Simulation summary

| compound | space group | system | theory | remark | result |
|---|---|---|---|---|---|
| gaseous Fe(CO)3(SMe2) | - | name: tricarbonyl(dimethyl sulfide)iron | binary-encounter-Bethe (BEB) theory on G0W0 levels//ωB97X-D3(BJ) | not checked against measurements; a ground state's spin is unsure | electron-impact ionization rate coefficient (Maxwellian electrons, kT = 2 eV) 1e-15 m³/s; electron-impact ionization rate coefficient (Maxwellian electrons, kT = 3 eV) 5.8e-15 m³/s; electron-impact ionization rate coefficient (Maxwellian electrons, kT = 5 eV) 3.1e-14 m³/s; electron-impact ionization rate coefficient (Maxwellian electrons, kT = 10 eV) 1.5e-13 m³/s |
| tetragonal TiAl3 intermetallic | I4/mmm | tI8 D0₂₂, stretched along [001] under uniaxial stress | DFT (r2SCAN) | - | transverse strain (perpendicular to the load and to [100], at 15% tensile strain) -1.3 %; transverse strain (perpendicular to the load and to [100], at 17.5% tensile strain) -1.3 %; transverse strain (perpendicular to the load and to [100], at 20% tensile strain) -1.4 % |
| GeO2 (amorphous) | - | reaction Ge-O + NH3 → Ge-NH2 + H-O of one molecule with one Ge-O bond, at one 1.76 Å bond picked as typical, with the attacked Ge bonded to O at 1.76, O at 1.76, O at 1.76 and O at 1.77 Å, and the leaving O to 2 Ge at an angle of 126° to the bond, at the transition state | r2SCAN+rVV10 | a learned potential made the glass; the highest of 2 saddles; a higher saddle may lie on the way | imaginary wavenumber with the rest of the glass held still 247 cm-1; distance from the attacked Ge to the leaving O 3.18 Å; distance from the attacked Ge to the molecule's N 1.88 Å; distance from the molecule's N to the transferred H 1.25 Å; distance from the leaving O to the transferred H 1.23 Å |
| antiparallel bilayer of Sb2Te3 with its upper layer shifted 5/12 of the cell's long diagonal from AbCaB BaCbA stacking | - | sites lettered from the bottom, anions in capitals, AbCaB CbAcB is at 1/3 | r2SCAN+rVV10 | not checked against measurements | energy relative to AbCaB CbAcB stacking 16.13 meV per unit cell; interlayer spacing between the facing atomic planes 3.177 Å; electrostatic potential step (vacuum above minus below) 30.9 mV |
| (2×1) Si(001) with H termination everywhere else | - | band of the Ge-Si stretch of SiH3 bonded to Ge (one mode per cell) at the reacting site after the step SiH3Cl(g) → SiH3* + Cl* (at the two atoms of one dimer (bare Ge and bare Ge)), cell area 2.4 nm² | r2SCAN+rVV10 | the product may have lower forms | harmonic wavenumber 351 cm-1; harmonic wavenumber with D in place of H 340 cm-1 |
| reaction Sc(Me-amd)3* → Sc(Me-amd)2* + Me-amd* on Al/Sc-terminated Al3Sc(111) precovered with 2.0 Me-amd per nm² | - | 2.03 nm² cell, Me-amd: N,N'-dimethylacetamidinate | rev-vdW-DF2 | this method missed its lab check on clean surfaces' barriers; the layer rearranges into a higher form than its reference, and a lower one may exist; any barrier to entering the layer is left out | energy of the transition state relative to the gas-phase reactant 0.21 eV |
| GaN(0001) with 0.75 ML Cl (relative to top-layer Ga) | - | reaction Ga(CF3COO)* + Cl* + CF3COOH(g) → Ga(CF3COO)2* + HCl(g) at a top Ga atom (originally bonded to 3 N and 2 Cl), 1.05 nm² surface cell | HSE06-D3(BJ)//r2SCAN+rVV10 | not checked against measurements; a state may be metastable; the polar slab has an unscreened field | reaction energy of the ligand's uptake 3.65 eV |
| In-Ga-Zn oxide (amorphous, 1:1:4 metal atomic ratio) | - | O atom (bonded to 1 Ga and 3 Zn; 2.85 Å from the defect) at an O vacancy with one H 3.4 Å away (charge -1; as H on metal; the missing O was bonded to 1 Ga and 2 Zn; the metals nearest to the vacant site are Zn at 1.6 Å, Zn at 1.7 Å, Zn at 2.1 Å, Zn at 2.2 Å and Zn at 3.3 Å) | LAK on r2SCAN geometries | such values missed their lab check; a learned potential made the glass; it may ionize in a larger cell; metals trap two of the electrons, and in HSE06 such forms are almost never as stable as charge +1; includes a lasting rearrangement of the glass | quadrupole coupling C_Q of ¹⁷O 2.28 MHz |
| wurtzite ZnO:Zr with 4.17% cation-site substitution and 4.17% of cation sites vacant for charge compensation | - | stress-free, Zn44Zr2O48 SQS supercell, one configuration, monodomain | hybrid DFT (HSE06) | the same calculation in r2SCAN+rVV10 missed its lab check | piezoelectric constant d33 11.7 pm/V; piezoelectric constant d31 -5.4 pm/V; piezoelectric constant d15 -10.2 pm/V; piezoelectric constant d33,f of a clamped film (along c) 5.29 pm/V |
| gas-phase dissociation SbCl2(OSiMe3) → SbCl(OSiMe3) + Cl | - | - | B2GP-PLYP-D3(BJ)//ωB97X-D3(BJ) | not checked against measurements | bond dissociation energy at 0 K 3.50 eV |
| α-cristobalite SiO2(101) with 4.9 single silanols per nm² | - | reaction Ta-O-H* + SiCl4 → Ta-O-SiCl3* + HCl (next cycle's ligand exchange; following O-H* + TaCl5 → O-TaCl4* + HCl and then O-TaCl4* + H2O → O-TaCl3(OH)* + HCl and then O-TaCl3(OH)* + H2O → O-TaCl2(OH)2* + HCl and then O-TaCl2(OH)2* + H2O → O-TaCl(OH)3* + HCl and then O-TaCl(OH)3* + H2O → O-Ta(OH)4* + HCl; the grafted Ta is bonded to one O and one OH of the surface), 1.63 nm² cell | rev-vdW-DF2//r2SCAN+rVV10 | r2SCAN+rVV10 missed its lab check on barriers | activation barrier (largest rise from a minimum to a saddle) 0.54 eV; transition-state energy (relative to the separated reactants) 0.02 eV; reverse barrier (from an intermediate) 1.21 eV; overall barrier (largest rise from any state to a later one, desorption included) 0.84 eV |
| cubic Mo | Im-3m | cleavage through a sheet of S on Mo sites in the (100) plane, S at the cleaved surface after relaxation, S areal density 2.52 nm⁻², i.e. 1 per 4 in-plane primitive cells, uncharged cell, interlayer spacing 1.58 Å at the cut | DFT (r2SCAN) | r2SCAN probably overstates the clean faces' magnetism | work function (of the face with S) 3.4 eV |
| reaction Ti(CH3)2Cp2(g) + 18 SiH2Cl2(g) → TiSi2(s) + 16 SiCl2(g) + 12 CH4(g) + 4 HCl(g) | - | - | rev-vdW-DF2 | this method missed its lab check, putting depositions too far uphill | electronic reaction energy 11.91 eV; reaction free energy with each gas at 1 bar (200 °C) 3.53 eV; reaction free energy with each gas at 1 bar (300 °C) 1.59 eV; reaction free energy with each gas at 1 bar (400 °C) -0.31 eV |
| hydroxylated monoclinic ZrO2(-111), with 4.5 bridging OH per nm² | - | C atom (bonded to H, O and C, and to O of the surface) of intact adsorbed benzaldehyde, coverage 0.75 per nm² | r2SCAN ΔSCF on r2SCAN+rVV10 geometries | its lab check passed, but had no case like this; a bond of the surface opens | core-level C 1s binding energy (from the vacuum level of the adsorbate-free surface, calibrated to one measured line) 292.58 eV |
| non-polar orthorhombic (Pbcn) HfO2 with Sn on 6.25% of the cation sites | - | clamped to the polar phase's (001) plane at +2% biaxial strain, in its own lowest orientation, one quasi-random Hf30Sn2O64 cell | DFT (LDA) | not checked against measurements | energy relative to the polar Pca21 film 150.4 meV per formula unit |
| ZrO2 + 3.12 at.% Ge + 3.12 at.% Ce (cation basis), orthorhombic Pbca, antipolar | - | stress-free, Zr30GeCeO64 SQS supercell, one configuration | r2SCAN+rVV10 | - | mean Bader charge of Ge 2.48 e; mean Bader charge of Zr 2.69 e; mean Bader charge of Ce 2.41 e; mean Bader charge of O -1.34 e |
| Pca2₁ Hf0.5Zr0.5O2 with Al on 6.25% and P on 6.25% of the cation sites | - | fully relaxed (zero stress), one Hf14Zr14Al2P2O64 SQS realization, single ferroelectric domain, Voigt axes 1 ∥ long lattice vector and 3 ∥ P counted from fluorite | r2SCAN+rVV10 | not checked against measurements; functionals disagree widely | piezoelectric constant d33,f of a clamped film (along c) -2.35 pm/V |
| transition state for gas-phase ligand exchange between YCl3 and SiH2I2 to give YCl2I and SiH2ClI | - | singlet pathway | ωB97X-D3(BJ) | - | Y-Cl distance (breaking bond) 2.59 Å; Y-Cl Mayer bond order (breaking bond) 0.55; Si-I distance (breaking bond) 2.79 Å; Si-I Mayer bond order (breaking bond) 0.61; Y-I distance (forming bond) 2.88 Å; Y-I Mayer bond order (forming bond) 0.64 |
| hafnon (HfO4Si) | - | complex of F replacing O and antisite Si on the Hf sublattice (F_O–Si_Hf), charge +2, spin 1/2, about C1 symmetry, nucleus: Si with 5 O at 1.69 to 1.93 Å and 1 Si at 2.52 Å, part of the defect, 3.15 Å from the atom with the most spin | hybrid DFT (HSE06) | - | net spin on the atom (in its Voronoi cell) -0.002 electrons |
| In-Ga-Zn oxide (amorphous, 1:3:2 metal atomic ratio) | - | Ga atom (with a share of the trapped electrons; neighbours O at 1.87, 1.88 and 1.92 Å; nearest metal Ga at 2.39 Å; 1.69 Å from the defect) at an O vacancy (charge 0; the missing O was bonded to 2 Ga and 1 Zn; nearest metals Ga at 1.7 Å, Ga at 1.7 Å, Zn at 2.8 Å, Ga at 3.2 Å and Ga at 3.3 Å) | r2SCAN ΔSCF | not checked against measurements; a learned potential made the glass | core-level Ga 2p binding-energy shift (relative to its element's mean in the defect-free film) -0.17 eV |
| β-Si3N4(0001) with 6.0 OH and 6.0 NH per nm², after adsorbing 4.0 HCl per nm² | - | removal of one surface atom as SiCl4(g), 1.50 nm² cell | rev-vdW-DF2//r2SCAN+rVV10 | not checked against measurements; a rebuilt layer, which a real surface needn't reach; an upper bound; the starting surface has a lower form | removal energy (at the easiest site found, with any ligands taken from the surface) 4.50 eV |
| In-Ga-Zn oxide (amorphous, 2:1:3 metal atomic ratio) | - | O atom (bonded to 4 Zn; 3.35 Å from the defect) at an O vacancy holding two H (charge +2; as one H on metal and a hydroxyl; the missing O was bonded to 2 In and 2 Zn; nearest metals In at 2.1 Å, In at 2.2 Å, Zn at 2.6 Å, Zn at 3.1 Å and Zn at 3.2 Å) | DFT (r2SCAN) | not checked against measurements; a learned potential made the glass; without the cell's charged background, about 0.2 eV higher per unit of positive charge; with the core hole its sign may differ | initial-state O 1s binding-energy shift (relative to its element's mean in the defect-free film) 0.81 eV; initial-state O 1s binding-energy shift (relative to the same atom without the defect) 0.47 eV |
| monolayer of SnS-type PbGeTe2 whose upper sublayer holds Ge and Te and whose lower sublayer holds Pb and Te | - | energy-minimized from a polar starting model | HSE06 on r2SCAN+rVV10 geometries | not checked against measurements; another form is lower than the polar one | valence band maximum relative to the vacuum above (at 0.80 of the way from Γ to X) -5.002 eV; conduction band minimum relative to the vacuum above (at 0.06 of the way from Y to S) -3.600 eV |
| MoCl5 adsorbed on bare β-Ga2O3(010) | - | coverage 0.73 per nm², intact | rev-vdW-DF2//r2SCAN+rVV10 | not checked against measurements; partly dissociated, with a bond stretched by over 18%; the gap nearly closes, so it's sensitive to the cell and method; the surface is metastable, as it has a lower form; at best metastable, as a reacted form is lower in r2SCAN+rVV10; a bond of the surface opens | adsorption energy (negative if bound) -3.27 eV |
| antiferrodistortive O3SrTi | - | complex of Na replacing Sr and Na replacing Sr (Na_Sr–Na_Sr), charge -1, spin 1/2, about C1 symmetry, nucleus: Sr with 12 O at 2.63 to 2.92 Å, 2.92 Å from the atom with the most spin | r2SCAN on HSE06 geometries | this charge is never the stable one; some of the distortion may be the host's own | quadrupole coupling eQVzz/h of ⁸⁷Sr 8.27 MHz; net spin on the atom (in its Voronoi cell) -0.003 electrons |
| a shorted capacitor of wurtzite GaN (0001) between RuO2-ended SrRuO3(001) electrodes | - | 8 cation planes thick, cubic perovskite SrRuO3 strained to fit the film, single domain, planes counted from the interface that the polarization points away from | r2SCAN+rVV10 | not checked against measurements; an electrode reconstructed; an interface reacted | out-of-plane polar cation-anion offset in cation plane 1 0.74 Å; out-of-plane polar cation-anion offset in cation plane 2 0.61 Å; out-of-plane polar cation-anion offset in cation plane 3 0.62 Å; out-of-plane polar cation-anion offset in cation plane 4 0.62 Å; out-of-plane polar cation-anion offset in cation plane 5 0.62 Å; out-of-plane polar cation-anion offset in cation plane 6 0.62 Å |
| Ge(111), with one H on each top Ge atom | - | etch step I(g) → I (on the site's own Ge), with none of the surface's bonds parted (the first reaction of I• near the Ge-Ge back bond of (*Ge)3GeI), 1.25 nm² cell | r2SCAN+rVV10 | not checked against measurements; its electronic state is in doubt; the product is barely a minimum; without the halogen atom's spin-orbit coupling | reaction energy (from the separated reactants to the product) -0.15 eV |
| Si-C cleavage by HF2⁻(aq) in SiF3-CH2CH2SiH3 (cluster model for SiC or SiCO) | - | 3 added explicit waters, c(etchant) = 1 mol/L, along the associative path | ωB97M-V/C-PCM//B3LYP-D4 | this method missed its lab check; the change with temperature is unreliable; B3LYP-D4 and ωB97M-V disagree, so the saddle may be misplaced | log10 of the Eyring rate per bond in s⁻¹ (80 °C, 1 mol/L of etchant) -5.4 |
| (Si, C)-codoped rock-salt AlN with 2.08% of the cations replaced by Si and 2.08% of the anions by C | - | stress-free, Al47SiCN47 SQS supercell, one configuration | r2SCAN+rVV10 | - | volume per cation site 16.43 Å³ |
| palladium interstitial in amorphous Si3N4 | - | total cell charge +2, mean over cells of the lowest-energy site | DFT (r2SCAN) | a learned potential made the glass; the guest binds to a flaw of the glass in some cells | Bader charge of Pd 0.64 e; net spin moment 0.0 μB |
| antipolar orthorhombic (Pbca) Hf0.5Zr0.5O2 with Ge on 3.12% of the cation sites and Ti on 3.12% of the cation sites | - | stress-free, one quasi-random Hf15Zr15GeTiO64 cell | r2SCAN+rVV10 | not checked against measurements | energy relative to the polar Pca21 phase -4.0 meV per formula unit |
| reaction Al(acac)(CH3)2* → Al(acac)(CH3)* + CH3* on Al/Cu-terminated η2-CuAl(001) (axes b < c < a) | - | acac: acetylacetonate | harmonic transition-state theory on r2SCAN+rVV10//rev-vdW-DF2 | the same calculation in rev-vdW-DF2 missed its lab check on barriers | log10 of the forward rate constant in s⁻¹ (200 °C) 8.5; log10 of the forward rate constant in s⁻¹ (300 °C) 9.2; log10 of the forward rate constant in s⁻¹ (400 °C) 9.7; log10 of the backward rate constant in s⁻¹ (300 °C, per site at unit coverages) 4.4; log10 of the reaction probability per collision from the gas (300 °C) 0.0 |